Calculated properties

Calculations on amorphous Al50Nb35Ti15 oxide with r²SCAN+rVV10 (remark: a learned potential made the glass) yield a vibrational specific heat (harmonic, T = 100 K) of 0.209 J/g·K, a vibrational specific heat (harmonic, T = 150 K) of 0.341 J/g·K, a vibrational specific heat (harmonic, T = 200 K) of 0.450 J/g·K, a vibrational specific heat (harmonic, T = 250 K) of 0.536 J/g·K, a vibrational specific heat (harmonic, T = 300 K) of 0.602 J/g·K and a vibrational specific heat (harmonic, T = 400 K) of 0.690 J/g·K.

Calculations on amorphous Ge$_{21}$Sb$_{13}$Te$_{66}$ with r²SCAN+rVV10 (remark: a learned potential made the glass) yield a vibrational specific heat (harmonic, T = 100 K) of 0.176 J/g·K, a vibrational specific heat (harmonic, T = 150 K) of 0.196 J/g·K, a vibrational specific heat (harmonic, T = 200 K) of 0.204 J/g·K, a vibrational specific heat (harmonic, T = 250 K) of 0.208 J/g·K, a vibrational specific heat (harmonic, T = 300 K) of 0.211 J/g·K and a vibrational specific heat (harmonic, T = 400 K) of 0.213 J/g·K.

Calculations on amorphous Hf93Al7 oxynitride with 31% N with r²SCAN+rVV10 (remark: a learned potential made the glass) yield a vibrational specific heat (harmonic, T = 100 K) of 0.111 J/g·K, a vibrational specific heat (harmonic, T = 150 K) of 0.163 J/g·K, a vibrational specific heat (harmonic, T = 200 K) of 0.205 J/g·K, a vibrational specific heat (harmonic, T = 250 K) of 0.237 J/g·K, a vibrational specific heat (harmonic, T = 300 K) of 0.261 J/g·K and a vibrational specific heat (harmonic, T = 400 K) of 0.291 J/g·K.

Calculations on amorphous Ni67Zr33 with r2SCAN meta-GGA (remark: a learned potential made the glass; some cells are partly ordered) yield a vibrational specific heat (harmonic, T = 100 K) of 0.228 J/g·K, a vibrational specific heat (harmonic, T = 150 K) of 0.287 J/g·K, a vibrational specific heat (harmonic, T = 200 K) of 0.315 J/g·K, a vibrational specific heat (harmonic, T = 250 K) of 0.330 J/g·K, a vibrational specific heat (harmonic, T = 300 K) of 0.338 J/g·K and a vibrational specific heat (harmonic, T = 400 K) of 0.347 J/g·K.

Calculations on amorphous Hf$_{0.35}$La$_{0.25}$Y$_{0.25}$Ti$_{0.15}$O$_{1.75}$ with r²SCAN+rVV10 (remark: a learned potential made the glass) yield a vibrational specific heat (harmonic, T = 100 K) of 0.153 J/g·K, a vibrational specific heat (harmonic, T = 150 K) of 0.226 J/g·K, a vibrational specific heat (harmonic, T = 200 K) of 0.281 J/g·K, a vibrational specific heat (harmonic, T = 250 K) of 0.321 J/g·K, a vibrational specific heat (harmonic, T = 300 K) of 0.349 J/g·K and a vibrational specific heat (harmonic, T = 400 K) of 0.384 J/g·K.

Calculations on amorphous Zn40In28Hf18Ge14 oxide with r²SCAN+rVV10 (remark: a learned potential made the glass) yield a vibrational specific heat (harmonic, T = 100 K) of 0.177 J/g·K, a vibrational specific heat (harmonic, T = 150 K) of 0.253 J/g·K, a vibrational specific heat (harmonic, T = 200 K) of 0.311 J/g·K, a vibrational specific heat (harmonic, T = 250 K) of 0.354 J/g·K, a vibrational specific heat (harmonic, T = 300 K) of 0.385 J/g·K and a vibrational specific heat (harmonic, T = 400 K) of 0.424 J/g·K.

Calculations on amorphous Zn$_{0.62}$In$_{0.2}$Ga$_{0.13}$Sn$_{0.05}$O$_{1.215}$ with r²SCAN+rVV10 (remark: a learned potential made the glass) yield a vibrational specific heat (harmonic, T = 100 K) of 0.208 J/g·K, a vibrational specific heat (harmonic, T = 150 K) of 0.297 J/g·K, a vibrational specific heat (harmonic, T = 200 K) of 0.364 J/g·K, a vibrational specific heat (harmonic, T = 250 K) of 0.413 J/g·K, a vibrational specific heat (harmonic, T = 300 K) of 0.447 J/g·K and a vibrational specific heat (harmonic, T = 400 K) of 0.490 J/g·K.

Calculations on amorphous Cu$_7$Fe$_{68}$P$_9$Ta$_{16}$ with r2SCAN meta-GGA (remark: a learned potential made the glass; some cells are partly ordered) yield a vibrational specific heat (harmonic, T = 100 K) of 0.192 J/g·K, a vibrational specific heat (harmonic, T = 150 K) of 0.252 J/g·K, a vibrational specific heat (harmonic, T = 200 K) of 0.283 J/g·K, a vibrational specific heat (harmonic, T = 250 K) of 0.300 J/g·K, a vibrational specific heat (harmonic, T = 300 K) of 0.310 J/g·K and a vibrational specific heat (harmonic, T = 400 K) of 0.321 J/g·K.

Calculations on amorphous Al$_{0.52}$Ti$_{0.35}$Ta$_{0.13}$O$_{1.805}$ with r²SCAN+rVV10 (remark: a learned potential made the glass) yield a vibrational specific heat (harmonic, T = 100 K) of 0.190 J/g·K, a vibrational specific heat (harmonic, T = 150 K) of 0.318 J/g·K, a vibrational specific heat (harmonic, T = 200 K) of 0.425 J/g·K, a vibrational specific heat (harmonic, T = 250 K) of 0.511 J/g·K, a vibrational specific heat (harmonic, T = 300 K) of 0.577 J/g·K and a vibrational specific heat (harmonic, T = 400 K) of 0.665 J/g·K.

Calculations on amorphous In56Zn44 oxide with r²SCAN+rVV10 (remark: a learned potential made the glass) yield a vibrational specific heat (harmonic, T = 500 K) of 0.460 J/g·K and a vibrational specific heat (harmonic, T = 600 K) of 0.471 J/g·K.

Calculations on amorphous Ga$_{17}$Ge$_{28}$Se$_{55}$ with r²SCAN+rVV10 (remark: a learned potential made the glass) yield a vibrational specific heat (harmonic, T = 100 K) of 0.227 J/g·K, a vibrational specific heat (harmonic, T = 150 K) of 0.273 J/g·K, a vibrational specific heat (harmonic, T = 200 K) of 0.295 J/g·K, a vibrational specific heat (harmonic, T = 250 K) of 0.307 J/g·K, a vibrational specific heat (harmonic, T = 300 K) of 0.313 J/g·K and a vibrational specific heat (harmonic, T = 400 K) of 0.320 J/g·K.

With r²SCAN+rVV10, we obtain for amorphous Si$_{0.56}$Mg$_{0.44}$O$_{1.56}$ (remark: a learned potential made the glass) a vibrational specific heat (harmonic, T = 500 K) of 1.02 J/g·K and a vibrational specific heat (harmonic, T = 600 K) of 1.07 J/g·K.

Calculations on amorphous Hf81Si10Zr9 oxide with r²SCAN+rVV10 (remark: a learned potential made the glass) yield a vibrational specific heat (harmonic, T = 500 K) of 0.352 J/g·K and a vibrational specific heat (harmonic, T = 600 K) of 0.364 J/g·K.

With r²SCAN+rVV10, we obtain for amorphous As29Sb22Se30Te19 (remark: a learned potential made the glass) a vibrational specific heat (harmonic, T = 100 K) of 0.196 J/g·K, a vibrational specific heat (harmonic, T = 150 K) of 0.226 J/g·K, a vibrational specific heat (harmonic, T = 200 K) of 0.239 J/g·K, a vibrational specific heat (harmonic, T = 250 K) of 0.245 J/g·K, a vibrational specific heat (harmonic, T = 300 K) of 0.249 J/g·K and a vibrational specific heat (harmonic, T = 400 K) of 0.253 J/g·K.

Calculations on amorphous Se$_{0.5}$Ge$_{0.25}$Sb$_{0.25}$ with r²SCAN+rVV10 (remark: a learned potential made the glass) yield a vibrational specific heat (harmonic, T = 500 K) of 0.279 J/g·K and a vibrational specific heat (harmonic, T = 600 K) of 0.280 J/g·K.

With r²SCAN+rVV10, we obtain for amorphous Zr$_{0.76}$Al$_{0.24}$O$_{1.88}$ (remark: a learned potential made the glass) a vibrational specific heat (harmonic, T = 100 K) of 0.179 J/g·K, a vibrational specific heat (harmonic, T = 150 K) of 0.290 J/g·K, a vibrational specific heat (harmonic, T = 200 K) of 0.380 J/g·K, a vibrational specific heat (harmonic, T = 250 K) of 0.447 J/g·K, a vibrational specific heat (harmonic, T = 300 K) of 0.497 J/g·K and a vibrational specific heat (harmonic, T = 400 K) of 0.561 J/g·K.